Formula; Symmetry; Case; Functional; Remark; Result
Co; Fm-3m, no. 225; free-standing 1.8 nm thick (111) film, number of atomic layers N = 9; RPBE on rescaled PBEsol geometries; this method missed its lab check on elements' work functions; work function 4.81 eV
amorphous InGaZnO4; -; "O atom (bonded to 3 In, 1 Ga and 1 Zn; 2.63 Å from the defect) at interstitial H (charge -1; as H on metal; nearest metals Zn at 1.7 Å, In at 1.9 Å, Zn at 2.4 Å, In at 3.1 Å and Ga at 3.5 Å)"; HSE06 on r2SCAN geometries; "such values missed their lab check; a learned potential made the glass; usually not the lowest form at this charge"; quadrupole coupling C_Q of ¹⁷O -1.28 MHz